Simulation summary

crystal, space group, case, theory, remark, result
Y4CuSeS2, P2/m, "substitutional Ta on the Y site (next to 2 Cu, 3 S and 1 Se), 1 of 16 replaced", rev-vdW-DF2, -, density of states within about 0.4 eV of the Fermi level 0.503 states/eV per atom
Cr4AlB6 MAB phase, -, "substitutional In on the Al site, 1 of 4 replaced", MS0, -, density of states within about 0.4 eV of the Fermi level 0.376 states/eV per atom
PdPtSn, P-62m, -, PBEsol, doubtful, density of states within about 0.4 eV of the Fermi level 0.317 states/eV per atom
Ta3Nb3Co4Cu2, I4/mmm, -, HSE12s, -, density of states within about 0.4 eV of the Fermi level 0.776 states/eV per atom
BaMg8Al4, I4/mmm, "substitutional Cd on the Mg site (10-fold site), 1 of 32 replaced", r2SCAN, -, density of states within about 0.4 eV of the Fermi level 0.360 states/eV per atom
Ir7Ni, Fm-3m, "Ru substituting for Ir (next to 12 Ir), 1 in 28", PBEsol, -, density of states within about 0.4 eV of the Fermi level 1.115 states/eV per atom; spin polarisation near the Fermi level 0.67 %; net spin moment of the cell 8.231 μB; largest spin moment on one atom 0.878 μB
Ir3SeSTe4, Cm, -, LDA, -, density of states within about 0.4 eV of the Fermi level 0.230 states/eV per atom
AgGaTe2, R3m, "substitutional Sb on the Te site (next to 1 Ag and 3 Ga), 1 of 14 replaced", revTPSS, -, density of states within about 0.4 eV of the Fermi level 0.225 states/eV per atom